Q: What does r2SCAN+U, scaled to measurement give for Ca₂TiO₄ (#55)?
A: The r²SCAN+U emission energy E_em of Mn²⁺ is 1.49 eV.

Q: What does r2SCAN+rVV10 give for CaLa5Se8 (I-4)?
A: The mean atomic volume is 26 Å3/atom.

Q: What does r2SCAN give for Sr24MnIr7O48 (P-1)?
A: The G is 47 GPa and the E is 121 GPa.

Q: What does r2SCAN give for a (111̄)-oriented Zr₅N₂ surface (#15)?
A: The vacuum work function is 3.2 eV.

Task: estimate the RPBE result for a (011̄1)-oriented Ga₂GeSiSb₂ surface (#156) (remark: on the GaSiSb side of (01−11), next to Si).
Answer: dissociative chemisorption energy of CO₂ with fragments on neighbouring sites at the RPBE level -0.29 eV

Q: What does r2SCAN, initial state alone give for Sc₄InN₃ (#194) (element: N)?
A: The mean initial-state E_B(N 1s) is 396.16 eV and the maximum N 1s BE difference between sites (initial-state estimate) is 0.18 eV.

Q: What does r2SCAN give for a (100)-oriented PbGe₇ surface (#215)?
A: The surface formation energy is 0.8 J/m2.

Q: What does G0W0@r2SCAN give for CdSiN2 (Pna21)?
A: The one-shot GW band gap is 3.02 eV.

Task: estimate the r2SCAN result for Ga₄Ge₂O₈(OH)F₃ (#7).
Answer: net magnetic moment μ 0.0 Bohr magnetons per atom

Q: What does r2SCAN give for a neutral V_Al center in TcRhAl₂ (#225) (Al-rich chemical potentials)?
A: The defect formation energy is 3.2 eV.

Q: What does r2SCAN give for Sc₂Ni₁₂P₇ (#174)?
A: The theoretical band-gap energy is 0.0 eV.

Task: estimate the HSE06 result for CaMn₂Sb₂ (#164).
Answer: theoretical band-gap energy 0.9 eV

Q: What does r2SCAN give for Cs₃RbEu₄Mo₈O₃₂ (#5)?
A: The density is 5.04 g/cc, the formation energy ΔE_cp relative to the most competing phases is 1 meV atom⁻¹ and the E_coh is 5.56 eV per atom.

Q: What does r2SCAN give for AlB2-type YbSi₂?
A: The density is 6.95 g/cc, the formation energy ΔE_cp relative to the most competing phases is 28 meV atom⁻¹ and the E_coh is 4.32 eV per atom.
Experimentally, YbSi2 (P6/mmm) has a density of 7.54 g/cm³ (hexagonal).

Q: What does a search for surface states (r2SCAN+rVV10) give for CdAu₂SnTe₂Se₂ (#5)?
A: The theoretical band gap narrowing due to unoccupied surface states is 0.02 eV, the theoretical intrusion of filled surface bands into the bulk gap is 0.08 eV and the theoretical part of the energy gap E_g taken up by surface states is 0.09 eV.

Q: What does r2SCAN+rVV10 give for the (043) surface of HoIn15Sb16 (Cm)?
A: The surface formation energy is 0.5 J/m2.

Q: What does r2SCAN+U give for the (001) surface of MnSnF4 (P-1)?
A: The surface formation energy is 0.2 J/m2.

Task: estimate the r2SCAN result for a neutral O vacancy in Y4Ti3SnO14 (R-3m) (O-rich).
Answer: defect formation energy 4.4 eV

Task: estimate the r2SCAN result for Ba₄Al₅ (#194).
Answer: bulk modulus K 29 GPa

Q: What does the study of a defect (r2SCAN, along one configuration coordinate) give for Cr on Ga's site in Zn2GaPN4 (I-4)?
A: The FWHM of the defect emission band at 300 K is 0.56 eV and the total Huang-Rhys (HR) factor of the defect centre is 7.6.

Task: estimate the r2SCAN result for Mg2Co5B4 (Pbam).
Answer: net magnetic moment μ 0.3 Bohr magnetons per atom

Task: estimate the r2SCAN result for a (131)-oriented LaAgSi₂ surface (#63).
Answer: vacuum work function 4.0 eV

Q: What does r2SCAN give for a (101̄0)-oriented Ti₄GeN₃ surface (#194) (remark: on (10−10), next to Ti)?
A: The dissociation barrier of adsorbed H₂ (r2SCAN) is 0.56 eV, the dissociative adsorption barrier of gas-phase H₂ (r2SCAN) is 0.33 eV and the TS energy for H₂ bond scission calculated with the r2SCAN meta-GGA is 0.33 eV.

Task: estimate the r2SCAN+rVV10 result for Ti₈CO₄ (#115).
Answer: ΔE_f -1.9 eV per atom

Task: estimate the r2SCAN result for B2 USb.
Answer: density 11.25 g/cc, formation energy ΔE_cp relative to the most competing phases 150 meV atom⁻¹, E_coh 4.58 eV per atom and electronic DOS g(E_F) 0.25 per eV per atom
As measured, USb (Fm-3m) has a cohesive energy of 930 kJ/mol (heats of formation). As measured, USb (NaCl type, Fm-3m) has a density of 9.98 g/cm³.

Task: estimate the r2SCAN result for Sc₂CH₂ (#164).
Answer: particle elongation (Gibbs–Wulff construction) 1, Wulff shape flatness 1.97, area fraction of the dominant facet family in the Wulff shape 57 %, weighted surface energy of the Wulff shape 0.87 J/m2, nanoparticle formation energy (size 5 nm) -0.655 eV per atom and sphericity of the Wulff shape 0.78

Task: estimate the r2SCAN+rVV10 result for Bi₈CdGe₇Se₂₀ (#156).
Answer: density 6.89 g/cc, formation energy ΔE_cp relative to the most competing phases 40 meV atom⁻¹ and E_coh 3.23 eV per atom

Q: What does r2SCAN give for a (0001)-oriented CaGa₂ surface (#194)?
A: The surface formation energy is 0.9 J/m2.

Q: What does the study of doping limits (r2SCAN+rVV10, against HSE06's band edges) give for Ag2SiS3 (P21/c)?
A: The E_C − E_F at the n-type doping limit is 1.05 eV, the lowest Fermi level attainable by p-type doping, referenced to the VBM is 0.32 eV and the higher of the two doping limits, each measured into the gap from its band edge is 1.05 eV.

Q: What does HSE06 give for ScCrO₃ (#161)?
A: The theoretical band-gap energy is 4.6 eV.

Task: estimate the HSE06 result for CsZnF₄ (#15).
Answer: theoretical band-gap energy 1.9 eV

Task: estimate the r2SCANh result for Y8HfTi3Sn4O28 (P2/m).
Answer: net magnetic moment μ 0.0 Bohr magnetons per atom